Relaxed structures from a DFT study of these cases:
- an O vacancy with 2 N in place of 2 O beside it near the interface of Al2O3 on cation-terminated In0.5Ga0.5As(001)
- an O vacancy near the interface of Al2O3 on cation-terminated In0.5Ga0.5As(001)

They can include metastable forms and reference structures, such as a clean host or a free molecule. Learned potentials proposed many of the starting structures, and made any amorphous part.

A periodic cell (Al58As48Ga28H2In28N2O95), relaxed in r2SCAN:
261
Lattice="11.849 0 0 0 11.7451 0 0.4268 0.5867 31.418" pbc="T T T"
In 6.553 5.604 0.03
In 0.472 0.107 0.069
Ga 9.104 3.111 0.093
O 7.882 10.601 0.121
Ga 2.676 3.295 0.23
In 11.462 6.592 0.299
In 6.144 0.071 0.438
Ga 8.984 9.276 0.83
Ga 2.925 9.182 0.873
As 4.396 4.734 1.509
As 7.659 1.808 1.661
As 10.266 4.697 1.656
As 7.553 7.463 1.736
As 1.699 1.664 1.823
As 1.572 7.474 1.842
As 10.556 10.777 1.881
As 4.448 10.641 2.008
In 0.066 3.215 3.112
In 5.937 3.269 3.077
Ga 9.037 0.365 3.222
Ga 3.131 6.082 3.186
Ga 8.901 6.072 3.237
In 6.021 8.961 3.271
In 0.093 9.12 3.317
Ga 3.026 0.349 3.395
As 1.71 4.632 4.619
As 7.654 10.537 4.613
As 4.479 1.8 4.717
As 10.33 1.84 4.706
As 7.539 4.632 4.688
As 4.359 7.595 4.724
As 10.312 7.57 4.668
As 1.703 10.549 4.79
In 6.058 0.241 6.122
In 0.117 6.122 6.1
Ga 8.973 9.075 6.122
In 11.908 0.316 6.162
Ga 3.055 3.221 6.151
Ga 8.945 3.231 6.176
In 5.997 6.141 6.168
Ga 3.048 9.081 6.222
As 7.614 1.726 7.623
As 1.688 1.765 7.622
As 4.4 4.675 7.628
As 10.348 4.69 7.604
As 1.668 7.593 7.624
As 7.599 7.638 7.611
As 4.443 10.559 7.626
As 10.314 10.553 7.596
Ga 3.057 0.284 9.074
Ga 8.973 0.265 9.095
In 6.016 3.207 9.081
In 11.927 3.22 9.106
Ga 3.041 6.135 9.085
Ga 8.989 6.168 9.058
In 6.007 9.083 9.121
In 11.895 9.07 9.062
As 4.424 1.75 10.547
As 7.623 4.704 10.513
As 1.656 10.547 10.485
As 10.337 1.732 10.563
As 1.661 4.72 10.564
As 4.414 7.567 10.553
As 10.328 7.605 10.563
As 7.604 10.561 10.574
Ga 2.978 9.034 11.931
In 11.939 0.238 12.025
Ga 3.064 3.25 11.985
Ga 8.986 3.257 12.004
Ga 8.935 9.052 12.032
In 6.047 0.328 12.058
In 6.06 6.14 12.058
In 11.939 6.177 12.096
As 4.359 10.499 13.301
As 1.678 1.801 13.397
As 7.614 1.869 13.5
As 4.42 4.688 13.489
As 10.336 4.688 13.523
As 10.334 10.479 13.461
As 7.63 7.601 13.564
As 1.655 7.687 13.552
Ga 3.037 11.982 14.735
Ga 9.033 0.337 14.844
In 5.834 9.057 14.887
In 11.99 3.233 14.993
Ga 3.057 6.164 14.984
In 5.994 3.293 15.093
Ga 9.003 6.109 15.101
In 11.771 9.009 15.114
As 7.5 10.66 16.089
As 4.616 1.345 16.225
As 1.552 10.747 16.235
As 10.43 1.648 16.385
As 1.897 4.548 16.377
As 4.448 7.583 16.537
As 7.554 4.755 16.582
As 10.309 7.518 16.713
Ga 2.773 9.084 17.514
Ga 9.032 3.116 17.751
In 6.732 6.991 17.943
Ga 8.383 9.073 17.878
In 0.531 6.04 17.999
In 0.361 0.535 18.073
Ga 3.411 2.029 18.171
O 1.471 7.889 18.202
In 6.738 11.735 18.433
O 1.588 2.198 18.615
O 8.125 1.78 18.725
H 9.939 3.961 18.712
O 4.57 3.243 18.953
O 2.494 10.062 19.127
N 8.42 10.389 19.262
O 3.521 5.881 19.582
O 3.788 0.911 19.65
Al 4.864 4.816 19.697
Al 1.143 8.751 19.702
N 5.541 10.451 19.686
O 0.742 4.798 19.754
O 6.203 6.047 19.774
O 11.338 9.428 19.847
O 11.48 11.893 19.969
Al 1.244 3.127 20.083
Al 10.063 10.736 20.108
Al 3.799 10.901 20.059
Al 8.254 1.778 20.479
Al 4.649 2.244 20.619
O 11.919 7.242 20.57
Al 7.053 10.037 20.623
O 6.511 1.609 20.78
O 11.535 2.64 20.814
Al 3.199 6.811 20.961
O 2.376 8.331 20.964
O 2.734 3.16 21.121
O 9.448 0.659 21.212
O 5.364 3.894 21.157
Al 0.487 5.719 21.22
O 8.647 3.337 21.35
Al 6.267 6.835 21.379
O 7.194 8.37 21.371
Al 10.963 8.517 21.423
Al 11.411 0.959 21.645
O 9.573 9.762 21.588
O 3.1 10.723 21.798
Al 10.384 3.433 21.92
Al 6.938 3.831 21.97
O 2.126 5.77 22.035
O 4.611 6.951 22.011
O 7.268 11.177 22.032
O 4.461 1.215 22.156
O 11.004 5.063 22.214
O 1.276 1.069 22.327
O 7.036 5.574 22.396
Al 6.168 0.828 22.454
O 9.891 7.489 22.498
O 0.377 9.15 22.534
Al 2.201 9.298 22.472
Al 2.865 4.17 22.552
Al 2.929 0.517 22.711
Al 8.493 8.613 22.655
Al 9.055 11.347 22.803
O 10.938 11.513 23.042
O 10.979 2.377 23.221
O 6.721 2.576 23.163
Al 10.296 6.122 23.518
O 4.185 4.748 23.569
O 1.495 3.808 23.661
Al 3.837 6.594 23.732
O 2.93 8.143 23.659
Al 1.036 2.083 23.798
O 8.841 1.063 23.907
O 8.72 9.93 23.882
Al 11.864 10.287 23.87
O 7.619 7.716 23.972
Al 7.296 6.025 24.101
O 1.812 10.35 24.153
O 2.804 1.389 24.289
O 8.989 5.209 24.259
O 6.201 12.175 24.322
Al 7.357 1.736 24.533
O 11.767 6.432 24.475
O 5.285 6.754 24.747
Al 1.149 5.167 24.794
Al 10.298 1.633 24.858
Al 2.437 9 25.131
O 12.082 1.417 25.205
Al 5.012 4.717 25.202
O 6.797 4.735 25.197
O 2.684 5.885 25.235
Al 8.212 8.929 25.231
O 11.081 9.575 25.286
O 6.375 9.539 25.443
O 9.519 7.573 25.623
Al 8.553 4.115 25.693
Al 3.699 1.494 25.828
O 10.249 3.331 25.771
Al 11.435 7.808 25.771
Al 6.079 11.232 25.813
O 4.608 3.072 25.919
Al 5.426 8.136 25.904
O 7.848 2.483 26.004
O 3.767 8.729 26.248
O 1.027 4.321 26.345
O 1.295 8.296 26.255
O 9.761 12.224 26.263
O 4.575 11.831 26.481
Al 10.306 10.503 26.734
Al 0.745 1.043 26.822
O 8.62 9.685 26.805
O 4.552 5.372 26.916
Al 2.645 5.092 27.028
O 2.401 1.5 27.079
Al 11.406 3.651 27.102
O 11.181 6.549 27.086
Al 9.419 6.62 27.097
O 6.6 7.446 27.094
O 12.111 11.178 27.1
O 8.733 5.016 27.243
O 6.946 12.036 27.184
Al 8.466 1.252 27.34
Al 2.635 8.079 27.626
Al 4.878 3.667 27.701
O 11.556 2.05 27.866
O 1.955 6.429 28.005
Al 5.616 6.321 28.149
Al 7.661 8.79 28.108
O 3.126 3.796 28.2
O 10.866 9.413 28.231
Al 5.437 12.119 28.33
O 4.931 2.092 28.425
O 8.783 2.637 28.507
O 6.282 4.6 28.473
Al 12.147 6.174 28.478
O 8.896 7.416 28.518
O 4.191 7.547 28.453
O 6.112 9.678 28.51
Al 0.394 10.394 28.642
Al 3.095 1.947 28.721
Al 8.019 4.194 28.715
O 11.742 4.471 28.706
O 1.993 9.514 28.711
O 9.246 12.015 28.798
O 3.736 11.894 29.11
Al 10.578 1.362 29.224
Al 10.038 8.444 29.49
Al 5.218 8.545 29.476
O 8.486 9.466 29.58
O 11.475 7.159 29.708
O 11.755 11.743 29.741
O 6.22 7.094 29.763
Al 3.06 10.475 29.768
Al 8.076 11.13 29.776
O 6.534 12.034 29.813
O 1.736 2.107 29.894
Al 0.644 3.504 30.019
O 8.338 4.718 30.429
O 10.895 2.639 30.564
O 4.203 9.383 30.611
H 4.146 3.237 30.68
O 1.498 4.624 31.061
O 10.505 8.8 31.207
O 2.168 10.793 31.249

A periodic cell (Al58As48Ga28H2In28N2O95), relaxed in r2SCAN:
261
Lattice="11.849 0 0 0 11.7451 0 0.4268 0.5867 31.418" pbc="T T T"
In 6.552 5.604 0.031
In 0.467 0.102 0.07
Ga 9.104 3.112 0.096
O 7.89 10.6 0.117
Ga 2.676 3.293 0.229
In 11.456 6.596 0.296
In 6.148 0.067 0.438
Ga 8.988 9.275 0.835
Ga 2.923 9.181 0.873
As 4.396 4.73 1.506
As 7.659 1.808 1.659
As 10.268 4.698 1.655
As 7.554 7.465 1.735
As 1.698 1.663 1.82
As 1.569 7.473 1.839
As 10.558 10.774 1.885
As 4.448 10.639 2.004
In 0.069 3.217 3.113
In 5.937 3.269 3.078
Ga 9.039 0.367 3.222
Ga 3.13 6.081 3.183
Ga 8.902 6.075 3.238
In 6.023 8.962 3.272
In 0.095 9.118 3.323
Ga 3.028 0.352 3.392
As 1.712 4.635 4.62
As 7.66 10.538 4.611
As 4.48 1.8 4.719
As 10.332 1.841 4.704
As 7.538 4.634 4.686
As 4.359 7.594 4.719
As 10.312 7.57 4.673
As 1.706 10.553 4.788
In 6.065 0.242 6.12
In 0.12 6.124 6.104
Ga 8.976 9.08 6.128
In 11.911 0.32 6.161
Ga 3.057 3.225 6.152
Ga 8.947 3.234 6.17
In 5.996 6.143 6.166
Ga 3.05 9.082 6.215
As 7.62 1.731 7.619
As 1.688 1.772 7.623
As 4.401 4.68 7.632
As 10.348 4.688 7.603
As 1.673 7.598 7.624
As 7.599 7.638 7.612
As 4.448 10.556 7.619
As 10.322 10.558 7.601
Ga 8.99 6.168 9.049
Ga 3.071 0.291 9.055
Ga 8.983 0.279 9.091
In 6.019 3.207 9.074
In 11.923 3.221 9.11
Ga 3.037 6.139 9.085
In 5.999 9.078 9.119
In 11.911 9.081 9.063
As 4.423 1.753 10.539
As 7.636 4.694 10.512
As 10.341 7.601 10.549
As 1.683 10.56 10.481
As 10.343 1.733 10.586
As 1.662 4.719 10.567
As 4.408 7.565 10.568
As 7.606 10.566 10.552
Ga 2.99 9.06 11.937
In 6.052 0.33 12.026
In 11.992 0.263 12.021
Ga 3.053 3.239 11.975
Ga 8.984 3.26 12.019
In 6.043 6.101 12.036
Ga 8.96 9.071 11.978
In 11.93 6.172 12.084
As 4.367 10.529 13.321
As 1.697 1.815 13.442
As 10.358 10.497 13.415
As 7.605 1.856 13.509
As 4.411 4.665 13.49
As 7.632 7.601 13.49
As 1.63 7.716 13.55
As 10.351 4.684 13.556
Ga 9.094 0.347 14.783
In 5.976 9.14 14.801
Ga 3.062 12.01 14.773
Ga 2.973 6.134 14.893
In 12.041 3.291 15.04
Ga 8.978 6.158 15.019
In 5.847 3.133 15.082
In 11.722 9.015 15.101
As 7.65 10.637 16.101
As 1.515 10.753 16.221
As 4.672 1.167 16.373
As 10.459 1.653 16.378
As 2.026 4.529 16.42
As 7.588 4.621 16.432
As 4.394 7.737 16.369
As 10.289 7.442 16.778
Ga 2.732 9.141 17.525
In 6.167 6.401 17.67
Ga 8.892 9.336 17.704
Ga 9.025 3.027 17.775
In 0.623 6.013 17.965
In 0.369 0.535 18.089
Ga 3.403 2.031 18.163
O 1.481 7.899 18.207
In 6.624 11.697 18.264
O 1.584 2.201 18.62
O 8.076 1.713 18.718
H 9.843 3.929 18.754
O 4.557 3.242 18.982
O 2.491 10.076 19.144
N 8.499 10.337 19.215
O 3.511 5.907 19.568
N 5.555 10.454 19.647
O 3.774 0.911 19.672
O 6.171 5.982 19.73
Al 1.14 8.737 19.718
O 0.747 4.794 19.752
Al 4.778 4.771 19.8
O 11.337 9.417 19.843
O 11.523 11.878 19.999
Al 1.237 3.122 20.085
Al 10.093 10.745 20.142
Al 3.812 10.905 20.066
Al 8.235 1.736 20.468
Al 4.62 2.221 20.648
O 11.939 7.245 20.587
Al 7.081 10.033 20.553
O 6.503 1.689 20.838
O 11.531 2.633 20.811
Al 3.196 6.819 20.971
O 2.386 8.337 20.967
O 2.724 3.159 21.126
O 9.455 0.63 21.189
O 5.287 3.884 21.238
Al 0.49 5.71 21.218
O 8.644 3.297 21.346
Al 6.281 6.815 21.341
O 7.203 8.355 21.318
Al 10.963 8.507 21.428
O 9.578 9.755 21.595
Al 11.424 0.961 21.661
O 3.116 10.711 21.806
Al 10.375 3.422 21.915
Al 6.918 3.764 21.955
O 2.135 5.763 22.032
O 4.627 6.928 21.992
O 7.274 11.181 21.975
O 4.459 1.188 22.178
O 11.003 5.052 22.203
O 1.285 1.06 22.342
O 7.042 5.536 22.347
Al 6.171 0.821 22.47
O 9.886 7.478 22.487
O 0.38 9.151 22.532
Al 2.204 9.296 22.476
Al 2.868 4.161 22.564
Al 8.481 8.601 22.632
Al 2.929 0.492 22.736
Al 9.052 11.332 22.797
O 10.935 11.505 23.045
O 10.981 2.361 23.211
O 6.707 2.573 23.209
Al 10.297 6.111 23.506
O 4.173 4.745 23.591
O 1.49 3.805 23.664
Al 3.83 6.583 23.742
O 2.932 8.136 23.653
Al 1.046 2.078 23.809
O 8.84 1.054 23.894
O 7.608 7.692 23.936
O 8.689 9.916 23.865
Al 11.865 10.283 23.872
Al 7.311 5.993 24.056
O 8.994 5.185 24.234
O 1.817 10.347 24.151
O 2.805 1.387 24.302
O 6.221 12.137 24.317
Al 7.36 1.711 24.549
O 11.762 6.426 24.467
Al 1.142 5.162 24.799
O 5.272 6.745 24.751
Al 10.297 1.62 24.851
Al 2.434 8.989 25.13
O 12.081 1.406 25.204
Al 5.023 4.713 25.208
O 6.806 4.736 25.187
O 2.669 5.891 25.241
Al 8.196 8.906 25.215
O 11.069 9.565 25.276
O 6.366 9.513 25.435
O 9.505 7.554 25.606
Al 8.553 4.105 25.684
Al 3.703 1.489 25.839
O 10.249 3.32 25.76
Al 11.427 7.799 25.764
Al 6.079 11.206 25.816
O 4.618 3.064 25.921
Al 5.415 8.118 25.91
O 7.85 2.474 26.011
O 1.285 8.292 26.248
O 1.022 4.311 26.346
O 3.759 8.722 26.25
O 9.753 12.213 26.252
O 4.576 11.819 26.474
Al 10.296 10.493 26.729
Al 0.742 1.033 26.824
O 8.61 9.67 26.787
O 4.55 5.364 26.917
Al 2.642 5.086 27.031
O 2.399 1.49 27.081
Al 11.399 3.642 27.1
O 11.172 6.545 27.079
Al 9.409 6.612 27.089
O 6.594 7.434 27.095
O 12.104 11.167 27.093
O 8.736 5.003 27.236
O 6.946 12.024 27.18
Al 8.466 1.242 27.341
Al 2.626 8.072 27.627
Al 4.877 3.656 27.704
O 11.549 2.041 27.861
O 1.945 6.423 28.003
Al 7.65 8.783 28.098
O 3.124 3.787 28.197
Al 5.613 6.311 28.153
O 10.854 9.407 28.224
Al 5.436 12.102 28.331
O 4.929 2.078 28.421
O 8.789 2.628 28.51
O 6.283 4.59 28.47
Al 12.136 6.168 28.476
O 8.888 7.41 28.509
O 4.184 7.536 28.451
O 6.095 9.672 28.491
Al 12.232 10.388 28.639
Al 3.093 1.937 28.725
Al 8.022 4.186 28.714
O 11.735 4.463 28.702
O 1.983 9.506 28.709
O 9.247 12.004 28.79
O 3.732 11.883 29.107
Al 10.571 1.36 29.224
Al 10.026 8.438 29.485
Al 5.21 8.539 29.47
O 8.471 9.459 29.569
O 11.462 7.152 29.703
O 11.75 11.739 29.738
O 6.215 7.09 29.761
Al 3.051 10.467 29.767
Al 8.079 11.125 29.776
O 6.535 12.023 29.81
O 1.73 2.1 29.89
Al 0.641 3.499 30.019
O 8.34 4.716 30.425
O 10.893 2.636 30.563
O 4.196 9.377 30.606
H 4.14 3.232 30.674
O 1.499 4.62 31.053
O 10.5 8.803 31.196
O 2.163 10.789 31.247

A periodic cell (Al58As48Ga28H2In28N2O95, charge +2), relaxed in r2SCAN:
261
Lattice="11.849 0 0 0 11.7451 0 0.4268 0.5867 31.418" pbc="T T T"
In 0.396 0.074 0.041
O 7.634 10.408 0.031
Ga 9.092 3.058 0.116
In 6.552 5.503 0.06
Ga 2.608 3.258 0.223
In 11.556 6.465 0.31
In 6.115 0.076 0.365
Ga 8.902 9.178 0.608
Ga 2.929 9.213 0.878
As 4.356 4.689 1.512
As 7.631 1.764 1.664
As 10.258 4.657 1.673
As 7.548 7.404 1.707
As 1.653 1.623 1.812
As 1.599 7.474 1.844
As 10.431 10.716 1.775
As 4.45 10.673 2.01
In 0.057 3.188 3.124
In 5.915 3.241 3.076
Ga 9.018 0.326 3.205
Ga 3.139 6.081 3.193
Ga 8.901 6.059 3.232
In 6.034 8.954 3.213
In 11.883 9.124 3.233
Ga 3.002 0.345 3.394
As 1.698 4.634 4.619
As 7.633 10.525 4.615
As 4.446 1.804 4.728
As 10.307 1.818 4.698
As 7.526 4.623 4.676
As 4.369 7.613 4.708
As 10.296 7.584 4.656
As 1.655 10.533 4.751
In 6.046 0.248 6.121
In 0.109 6.139 6.095
Ga 8.968 9.085 6.137
In 11.903 0.316 6.155
Ga 3.045 3.24 6.173
Ga 8.939 3.236 6.171
In 6.002 6.155 6.156
Ga 3.03 9.09 6.198
As 7.601 1.749 7.62
As 1.67 1.776 7.628
As 4.392 4.717 7.633
As 10.33 4.718 7.603
As 1.657 7.615 7.62
As 7.588 7.65 7.621
As 4.41 10.581 7.618
As 10.309 10.579 7.61
Ga 3.05 0.312 9.096
Ga 8.975 0.311 9.106
In 6.028 3.254 9.083
In 11.925 3.253 9.108
Ga 3.037 6.178 9.104
Ga 8.985 6.198 9.086
In 5.99 9.114 9.118
In 11.91 9.108 9.077
As 4.424 1.805 10.538
As 1.65 10.59 10.53
As 10.331 1.79 10.584
As 1.658 4.756 10.569
As 7.612 4.75 10.551
As 4.39 7.628 10.577
As 10.336 7.652 10.574
As 7.592 10.607 10.555
In 6.055 0.386 12.045
Ga 3.072 3.296 11.993
Ga 8.995 3.319 12.046
Ga 2.983 9.1 12
Ga 8.954 9.136 12.017
In 11.936 0.305 12.065
In 6.033 6.199 12.079
In 11.943 6.217 12.105
As 4.381 10.59 13.342
As 1.713 1.851 13.414
As 7.634 1.894 13.515
As 4.433 4.715 13.52
As 7.612 7.715 13.529
As 10.292 10.574 13.493
As 10.353 4.756 13.571
As 1.64 7.728 13.603
Ga 3.086 0.333 14.79
In 6.027 9.309 14.906
Ga 9.024 0.403 14.954
In 12.015 3.26 14.999
Ga 3.077 6.208 14.969
Ga 8.974 6.262 15.033
In 5.965 3.221 15.088
In 11.736 9.096 15.121
As 1.566 10.789 16.229
As 4.527 1.466 16.396
As 10.546 1.668 16.426
As 1.812 4.719 16.437
As 4.434 7.813 16.404
As 7.382 10.977 16.362
As 7.657 4.741 16.462
As 10.216 7.62 16.758
Ga 2.703 9.128 17.558
Ga 3.086 2.918 17.666
In 6.246 6.529 17.72
Ga 8.738 9.502 17.72
Ga 9.306 3.287 17.772
In 0.511 0.513 18.168
In 0.354 6.095 18.158
O 1.446 7.892 18.224
H 10.269 4.396 18.386
O 1.593 2.272 18.636
In 5.909 12.009 18.611
O 8.389 2.094 18.741
O 4.392 3.357 18.905
O 2.414 10.081 19.168
N 8.538 10.323 19.31
O 3.929 0.788 19.592
O 3.566 5.954 19.576
O 6.222 6.02 19.745
Al 1.138 8.752 19.74
N 5.465 10.243 19.722
O 0.795 4.807 19.82
Al 4.835 4.816 19.778
O 11.35 9.416 19.891
O 11.568 11.883 20.03
Al 1.22 3.124 20.126
Al 3.755 10.819 20.141
Al 10.126 10.748 20.189
Al 8.32 1.761 20.416
Al 4.411 2.244 20.547
Al 7.083 10.014 20.542
O 6.551 1.43 20.553
O 11.908 7.208 20.562
O 11.512 2.649 20.825
Al 3.214 6.838 20.981
O 2.37 8.338 20.994
O 2.756 3.147 21.129
O 5.399 3.778 21.088
O 9.487 0.626 21.207
Al 0.504 5.716 21.288
O 7.244 8.352 21.344
O 8.656 3.316 21.369
Al 6.299 6.852 21.359
Al 10.955 8.492 21.453
Al 11.417 0.97 21.695
O 9.607 9.76 21.651
Al 6.96 3.812 21.941
O 3.08 10.71 21.854
Al 10.375 3.435 21.958
O 4.644 6.95 22.003
O 7.282 11.128 21.986
O 4.45 1.216 22.104
O 2.164 5.768 22.052
Al 6.165 0.781 22.334
O 1.296 1.091 22.332
O 11.016 5.057 22.257
O 7.024 5.551 22.364
O 9.881 7.465 22.511
Al 2.186 9.285 22.522
Al 2.874 4.157 22.587
O 0.373 9.105 22.568
Al 2.941 0.521 22.736
Al 8.487 8.605 22.671
Al 9.059 11.306 22.81
O 6.74 2.472 23.032
O 10.957 11.5 23.078
O 10.988 2.343 23.221
O 4.221 4.742 23.544
Al 10.295 6.126 23.565
O 1.49 3.801 23.658
Al 3.858 6.585 23.727
O 2.947 8.126 23.677
Al 1.035 2.074 23.821
O 8.846 1.025 23.891
O 8.701 9.908 23.913
Al 11.86 10.256 23.899
O 7.611 7.685 23.979
Al 7.316 5.983 24.078
O 8.989 5.157 24.239
O 1.809 10.324 24.177
O 2.807 1.412 24.291
O 6.172 12.133 24.257
Al 7.341 1.683 24.465
O 11.796 6.429 24.478
Al 1.154 5.152 24.807
O 5.285 6.729 24.773
Al 10.294 1.575 24.861
O 12.082 1.394 25.218
Al 5.006 4.747 25.214
O 6.793 4.693 25.163
O 2.714 5.834 25.231
Al 2.458 8.985 25.156
Al 8.216 8.889 25.261
O 11.08 9.532 25.302
O 6.377 9.521 25.483
O 9.538 7.497 25.61
Al 8.542 4.049 25.674
Al 3.671 1.535 25.839
O 10.239 3.279 25.755
Al 11.469 7.789 25.798
Al 6.031 11.223 25.762
O 4.567 3.119 25.929
Al 5.446 8.107 25.931
O 7.82 2.419 25.96
O 1.327 8.274 26.275
O 3.796 8.726 26.264
O 9.751 12.161 26.256
O 1.022 4.306 26.351
O 4.545 11.86 26.455
Al 0.723 1.021 26.845
O 8.661 9.596 26.849
Al 10.322 10.451 26.76
Al 2.658 5.09 27.021
O 4.569 5.411 26.953
O 2.37 1.529 27.082
Al 11.394 3.604 27.092
Al 9.471 6.53 27.082
O 11.229 6.5 27.078
O 6.634 7.458 27.15
O 12.114 11.147 27.102
O 8.744 4.944 27.226
O 6.891 11.989 27.154
Al 8.431 1.164 27.317
Al 4.864 3.71 27.713
Al 2.672 8.093 27.661
O 11.508 2.008 27.876
O 2.015 6.429 28.015
O 3.109 3.822 28.214
Al 5.644 6.327 28.193
Al 7.821 8.651 28.183
O 10.951 9.31 28.205
Al 5.393 12.211 28.285
O 4.891 2.14 28.416
O 8.807 2.56 28.49
O 6.304 4.588 28.475
Al 12.207 6.115 28.462
O 8.999 7.29 28.544
O 4.268 7.639 28.481
Al 0.406 10.371 28.648
Al 3.059 1.977 28.721
Al 8.035 4.13 28.711
O 11.729 4.43 28.691
O 2.02 9.516 28.725
O 6.432 9.674 28.805
O 9.122 11.903 28.778
O 3.716 11.91 29.073
Al 10.434 1.317 29.193
Al 10.188 8.334 29.506
Al 5.314 8.555 29.568
O 8.704 9.362 29.646
Al 7.841 10.915 29.643
O 11.58 7.082 29.719
O 11.683 11.712 29.721
O 6.242 7.047 29.814
Al 3.078 10.493 29.77
O 6.466 12.11 29.751
O 1.706 2.096 29.902
Al 0.577 3.46 30.018
O 8.331 4.64 30.435
O 10.84 2.59 30.562
O 4.246 9.432 30.625
H 4.102 3.246 30.672
O 1.425 4.6 31.065
O 10.62 8.694 31.244
O 2.17 10.81 31.243
